- monoclinic Al2 Br8 Zn1 (C2/m, No. 12): r2SCAN+rVV10 hole effective mass along [010] 1.4 mₑ, hole eff. mass (3° from c) 4.9 mₑ, hole effective mass at 3° from the normal to the bc plane 14 mₑ
- monoclinic Ba3 Nb4 O21 Ti4 (C2/c, No. 15): DFT-r2SCAN hole effective mass along [010] 3.1 mₑ, mh* along a 3.2 mₑ, c-axis hole mass mh,c 20 mₑ
- paraelectric hexagonal YGaO3: DFT-r2SCAN effective mass of holes in the a–b plane 1.6 mₑ, c-axis hole mass mh,c 1.2 mₑ
- trigonal Cr1 Hf1 O6 Sn1 (P-31c, No. 163): r2SCAN+U effective mass of holes in the a–b plane 6.8 mₑ, c-axis hole mass mh,c 1.6 mₑ
- monoclinic F5 Fe1 Mg1 (C2/c, No. 15): r2SCAN+U m* of holes at 4° from the a-axis 5.8 mₑ, hole effective mass along [010] 9.8 mₑ
- tetragonal Al1 Bi1 Ni2 Zr2 (I-42d, No. 122): DFT-r2SCAN effective mass of holes in the a–b plane 1.8 mₑ, c-axis hole mass mh,c 3.0 mₑ
- monoclinic Co2 Na2 O6 Te1 (C2/m, No. 12): r2SCAN+U mh* along a 8.7 mₑ, hole effective mass along [010] 16 mₑ
- orthorhombic Al1 O4 Rb1 Si1 (Pna21, No. 33): DFT-r2SCAN mh* along a 2.0 mₑ, hole effective mass along [010] 4.8 mₑ, c-axis hole mass mh,c 22 mₑ
- tetragonal Np1 O6 Rb2 Tl1 (I4/mmm, No. 139): DFT-r2SCAN effective mass of holes in the a–b plane 4.1 mₑ, c-axis hole mass mh,c 1.5 mₑ
- tetragonal H1 P5 Sr8 (I-4, No. 82): r2SCAN+rVV10 effective mass of holes in the a–b plane 1.1 mₑ, c-axis hole mass mh,c 1.6 mₑ
- tetragonal Al1 Br5 Cs2 Hg1 (I4mm, No. 107): r2SCAN+rVV10 effective mass of holes in the a–b plane 1.2 mₑ, c-axis hole mass mh,c 6.4 mₑ
- monoclinic Al1 La2 N3 (C2/c, No. 15): DFT-r2SCAN hole eff. mass (19° from ab-plane normal) 0.89 mₑ, m* of holes at 19° from the a-axis 1.7 mₑ, hole effective mass along [010] 1.8 mₑ
- monoclinic Cl6 Cs5 Tl1 (C2/m, No. 12): r2SCAN+rVV10 [10−1] hole mass 3.1 mₑ, [101] hole mass 22 mₑ
- rhombohedral O8 Rb3 Sn1 Tl3 (R-3m, No. 166): DFT-r2SCAN effective mass of holes in the a–b plane 1.7 mₑ, c-axis hole mass mh,c 5.2 mₑ
- tetragonal Co2 K1 Se2 (I4/mmm, No. 139): DFT-r2SCAN effective mass of holes in the a–b plane 2.0 mₑ, c-axis hole mass mh,c 1.1 mₑ
- BaGdCuTe2Se (Cmcm): r2SCAN+rVV10 mh* along a 0.30 mₑ, hole effective mass along [010] 0.69 mₑ, c-axis hole mass mh,c 1.9 mₑ
- CrTaO4 (P21/c): r2SCAN+U hole effective mass at 12° from [10−1] 4.2 mₑ, hole effective mass along [010] 5.5 mₑ, hole effective mass at 12° from [101] 5.6 mₑ
- triclinic Fe1 O6 Sn2 Zn1 (P1, No. 1): r2SCAN+U hole effective mass mh* at 20° from [010] 32 mₑ
- orthorhombic Fe2 Si3 (Pbcn, No. 60): DFT-r2SCAN hole effective mass along [010] 0.23 mₑ, c-axis hole mass mh,c 0.65 mₑ, mh* along a 0.67 mₑ
- hexagonal Ba2 Mg2 O1 Sb2 (P63/mmc, No. 194): r2SCAN+rVV10 effective mass of holes in the a–b plane 0.44 mₑ, c-axis hole mass mh,c 1.2 mₑ
- monoclinic B12 H12 Mn1 (C2/m, No. 12): r2SCAN+rVV10 hole effective mass along [010] 3.9 mₑ, mh* along a 12 mₑ
- orthorhombic Ag1 Bi1 Pd1 Se3 (P212121, No. 19): r2SCAN+rVV10 mh* along a 1.0 mₑ, c-axis hole mass mh,c 1.0 mₑ, hole effective mass along [010] 2.0 mₑ
- monoclinic Ag1 Br8 Ga2 (C2/m, No. 12): r2SCAN+rVV10 m* of holes at 6° from the a-axis 8.5 mₑ, hole effective mass along [010] 30 mₑ
- monoclinic B2 F8 Ra1 (C2/m, No. 12): DFT-r2SCAN hole effective mass along [010] 9.8 mₑ, m* of holes at 4° from the a-axis 16 mₑ
- orthorhombic Ge1 Li2 S3 (Cmc21, No. 36): DFT-r2SCAN c-axis hole mass mh,c 0.53 mₑ, mh* along a 3.2 mₑ, hole effective mass along [010] 3.5 mₑ
- MnGeO4 (Cmmm): r2SCAN+U hole effective mass along [010] 1.2 mₑ, c-axis hole mass mh,c 1.7 mₑ, mh* along a 2.0 mₑ
- triclinic Fe1 Li2 O6 Te1 (P1, No. 1): r2SCAN+U effective hole mass at 21 degrees from the direction perpendicular to the a–c plane 3.4 mₑ, hole effective mass at 15° from [1−1−1] 13 mₑ, m* of holes at 4° from the a-axis 32 mₑ
- CsTlInCl3 (C2/m): r2SCAN+rVV10 hole effective mass at 2° from [10−1] 0.57 mₑ, hole eff. mass (25° from ab-plane normal) 1.6 mₑ, hole effective mass along [010] 1.8 mₑ
- monoclinic Ba2 S4 Sn1 (P21/c, No. 14): r2SCAN+rVV10 hole effective mass along [010] 2.5 mₑ, m* of holes at 7° from the a-axis 3.4 mₑ, hole eff. mass (7° from ab-plane normal) 14 mₑ
- triclinic Cl8 H2 K1 P1 (P-1, No. 2): r2SCAN+rVV10 m* of holes at 5° from the a-axis 2.5 mₑ, hole eff. mass (20° from ab-plane normal) 7.1 mₑ, hole effective mass at 17° from [011] 29 mₑ
- trigonal Au3 Rb1 S2 (P-3m1, No. 164): r2SCAN+rVV10 effective mass of holes in the a–b plane 0.39 mₑ, c-axis hole mass mh,c 1.2 mₑ
- orthorhombic Ca1 Li3 P2 (Immm, No. 71): DFT-r2SCAN mh* along a 0.27 mₑ, hole effective mass along [010] 1.0 mₑ, c-axis hole mass mh,c 5.2 mₑ